When Li1 Sc1 Te2 (R3m) is calculated with PBEsol, the CBM effective mass is 2.55 m_0. We ran LDA on cubic CeO$_2$ (-2% (111) biaxial strain) (remark: doubtful) and found that its CBM effective mass is 3.22 m_0. When F6 Lu1 Y1 (P2/m) is calculated with PBEsol, the CBM effective mass is 0.54 m_0. We ran PBE+D3 on Al1 In1 N2 (R3m) (uniaxial strain ε = +1.6% along [0001]) and found that its CBM effective mass is 0.10 m_0. When Hg1 S8 Zn7 (P3m1) is calculated with PBE, the CBM effective mass is 0.16 m_0. We ran mBJ on Hf2SnGeO8 (Cm) and found that its CBM effective mass is 0.58 m_0. When S4 Se2 Zr3 (P$\bar{1}$) (+1% (001) biaxial strain) is calculated with PBE+D3(BJ) (remark: doubtful), the CBM effective mass is 0.55 m_0. We ran rev-vdW-DF2 on PtZnO2 (P4/nmm) (remark: doubtful) and found that its CBM effective mass is 0.20 m_0. When GaAl3N4 (Pm) (+2% biaxial strain in the (010) plane) is calculated with r²SCAN, the CBM effective mass is 0.27 m_0. When Bi1 Br6 Cs2 Li1 (Fm$\bar{3}$m) (uniaxial strain ε = -0.5% along [111]) is calculated with PBEsol (remark: doubtful), the CBM effective mass is 0.48 m_0. When K1 La1 O6 Zr2 (P4/mmm) (under an applied pressure of 5 GPa) is calculated with PBE, the CBM effective mass is 0.56 m_0. When C4 Si3 Sn1 (P$\bar{4}$3m) (-1% (111) biaxial strain) is calculated with PBE, the CBM effective mass is 0.56 m_0. We ran PBEsol on Nb1 O5 V1 (Cm) (+3% biaxial strain parallel to (001), zero out-of-plane strain) (remark: doubtful) and found that its CBM effective mass is 3.32 m_0. We ran PBEsol on Al1 S3 Y1 (R$\bar{3}$c) and found that its CBM effective mass is 0.66 m_0. When InGa3N4 (Pc) is calculated with GLLB-SC, the CBM effective mass is 0.14 m_0. When Al1 Ga2 In1 O6 (R3) (uniaxial strain ε = +3% along [0001]) is calculated with PBEsol, the CBM effective mass is 0.24 m_0. We ran PBE+D3 on Ga4 S1 Te3 (P3m1) and found that its CBM effective mass is 0.22 m_0. We ran PBEsol on Ba1 Mg1 O6 Ti1 Zr1 (F$\bar{4}$3m) and found that its CBM effective mass is 0.35 m_0. When 39R-SiC is calculated with PBEsol, the CBM effective mass is 0.47 m_0. In experiments on SiC (alpha, wurtzite, P63mc), the electron mass is 0.6 m_e (300 K). When GaInO3 (R3c) (-1.5% biaxial strain in the (0001) plane) is calculated with WC, the CBM effective mass is 0.18 m_0. We ran PBE+D3(BJ) on Ga3 In1 S4 (P3m1) and found that its CBM effective mass is 0.18 m_0. We ran optB88-vdW on O2 Pb1 Se1 Zr1 (P4/mmm) (under an applied pressure of 5 GPa) and found that its CBM effective mass is 0.13 m_0. When Cu4 Ga1 In3 O8 (P2/m) (under an applied pressure of 6 GPa) is calculated with PBEsol, the CBM effective mass is 0.48 m_0. When a sheet of ScBiSb2S6 is calculated with GLLB-SC, the CBM effective mass is 0.30 m_0. We ran vdW-DF-cx on vacancy-ordered double perovskite Cs$_2$SnCl$_6$ (+2.4% biaxial strain parallel to (001), zero out-of-plane strain) and found that its CBM effective mass is 0.60 m_0. When CaZnC2O6 (R-3) is calculated with PBEsol, the CBM effective mass is 1.02 m_0. We ran PBEsol on Cd1 Mg1 O3 Zn1 (P3m1) (-2% (0001) biaxial strain) and found that its CBM effective mass is 0.20 m_0. When Sn2S3Se (Pmc21) (-1.2% uniaxial strain along [010]) is calculated with LDA (remark: doubtful), the CBM effective mass is 0.31 m_0. When Na2TaNbO6 (Pmm2) (at 3 GPa) is calculated with PBEsol (remark: doubtful), the CBM effective mass is 0.40 m_0. When Hf3 O8 Zr1 (P$\bar{4}$m2) is calculated with optB88-vdW, the CBM effective mass is 0.74 m_0. When demicheleite-(Cl) (BiSCl) (Pnma) (under an applied pressure of 6 GPa) is calculated with r2SCAN+D3(BJ), the CBM effective mass is 0.98 m_0. When Cd2 S1 Se1 (P3m1) (+2.25% (11$\bar{2}$0) biaxial strain) is calculated with PBE+D3(BJ), the CBM effective mass is 0.10 m_0.